compound	symmetry	system	functional	remark	result
rhombohedral MgCd2Hg2S5	R3m	-	BEEF-vdW	-	calculated lowest direct band-gap energy E_dir 0.516 eV
tetragonal Mn2RhGe	P4/mmm	-	HSE03	without LO-TO splitting	ω_max(Γ) 256 cm^-1
trigonal VWP2	P-3m1	-	PBEsol+DMFT	-	maximum long-time d-shell magnetic moment in the paramagnetic phase 0.183 Bohr magnetons; largest instantaneous d-electron local moment 1.845 Bohr magnetons; ratio of the quasiparticle effective mass to the band mass 1.164
rhombohedral TaO	R-3m	at 8 GPa	LDA	-	density of states N(E) averaged over approximately E_F ± 0.2 eV 0.398 states/eV per atom; average Fermi velocity 8.315 10⁵ m/s